a layer of atomic O on the Si-terminated IrSi(011) surface (axes b < a < c, 10.2 O atoms/nm²) was studied in rev-vdW-DF2 (remark: this method missed its lab check on pure metals; the layer reconstructs the surface, and other reconstructions may be lower), where its integral adsorption energy per O atom relative to gaseous H2O − H2, negative if exothermic equals -0.63 eV.

Within BEEF-vdW on rescaled rev-vdW-DF2 geometries, a layer of atomic O on the Co/Si-terminated CoSi(100) surface (10.3 O atoms/nm²) (remark: the same calculation in rev-vdW-DF2 missed its lab check on pure metals; the clean slab may be magnetic; metastable, as a structure with a displaced host atom lies lower) is found to have an integral adsorption energy per O atom relative to gaseous H2O − H2, negative if exothermic of -0.09 eV.